When a neutral lithium interstitial in Ba₂Zr₃O₈ in C2/m (26-atom cell) is calculated with MS-B86bl (remark: doubtful: the moment doesn't fit the electron count, so bands are partly filled on this k-mesh), the total spin moment m_s of the cell is 0.559 μB and the largest single-site spin moment (m_max) is 0.124 μB. We ran GGA-PBEsol on ZnCdV2O7 in C2 and found that its average nearest-neighbor distance around Cd (CN = 6) is 2.321 angstrom and its average nearest-neighbor distance around Zn (CN = 6) is 2.104 angstrom. We ran r²SCAN on a neutral vacant carbon site (site 1 of 2) in Ti₅C₄O in R-3m (40-atom cell, from the pure elements) and found that its E_f is 1.78 eV. When NbSn(010) surface in Cmcm (10.2 Å film) is calculated with r2SCAN+SOC (remark: doubtful: it includes the strain energy of another functional's geometry), the surface formation energy is 1.15 J/m². When a phosphorus-for-nitrogen substitution in Hf₂InN in R-3m (1 in 7) is calculated with SCAN+rVV10, the density of electronic states g(E) within roughly 0.4 eV on either side of the Fermi level is 0.373 states/eV per atom. We ran GGA-PBEsol on FeCoNi₃(010) surface in Cmcm (17.3 Å film) and found that its work function is 4.82 eV. We ran GGA-PBEsol on PdNiIn₃(10-10) surface in P-3m1 (7.7 Å film) and found that its work function is 4.39 eV. We ran HSE on CaTaGe in P4/nmm and found that its calculated band gap is 0.00 eV. We ran GGA-PBEsol on an arsenic-for-aluminum substitution in FeSi-type PdAl (1 in 16) and found that its density of electronic states g(E) within roughly 0.4 eV on either side of the Fermi level is 0.186 states/eV per atom. We ran GGA-PBEsol on Sr₃Bi₂(11-20) surface in P-3m1 (14.1 Å film) and found that its surface formation energy is 0.53 J/m². We ran vdW-DF2 on a neutral vacant nickel site (next to 8 Al, 2 Co, 3 Ni and 1 Ru) in RuCo₂Ni₃Al₆ in Pmm2 (24-atom cell) and found that its density of electronic states g(E) within roughly 0.4 eV on either side of the Fermi level is 0.448 states/eV per atom. When a neutral vacant ruthenium site (site 7 of 7) in MoRu₇Co₂ in Cm (30-atom cell) is calculated with DFT-LDA, the density of electronic states g(E) within roughly 0.4 eV on either side of the Fermi level is 1.091 states/eV per atom.